DFT results

La2RuAuIn [P21/m, No. 11] | r2SCAN | ε_2 at 0.5 eV excluding the intraband (Drude) term 60 | ε_2 at 0.75 eV excluding the intraband (Drude) term 46 | ε_2 at 1 eV excluding the intraband (Drude) term 37 | ε_2 at 1.25 eV excluding the intraband (Drude) term 30 | ε_2 at 1.5 eV excluding the intraband (Drude) term 30 | ε_2 at 2 eV excluding the intraband (Drude) term 22
Ca2YRh [Amm2, No. 38] | r2SCAN+rVV10 | ε_2 at 3 eV excluding the intraband (Drude) term 7.0 | ε_2 at 5 eV excluding the intraband (Drude) term 3.9
Ba2AuZn3Al4 [P-4m2, No. 115] | r2SCAN | ε_2 at 0.5 eV excluding the intraband (Drude) term 50 | ε_2 at 0.75 eV excluding the intraband (Drude) term 28 | ε_2 at 1 eV excluding the intraband (Drude) term 23 | ε_2 at 1.25 eV excluding the intraband (Drude) term 21 | ε_2 at 1.5 eV excluding the intraband (Drude) term 19 | ε_2 at 2 eV excluding the intraband (Drude) term 20
MoAs2S [C2/m, No. 12] | r2SCAN | ε_2 at 3 eV excluding the intraband (Drude) term 12 | ε_2 at 5 eV excluding the intraband (Drude) term 12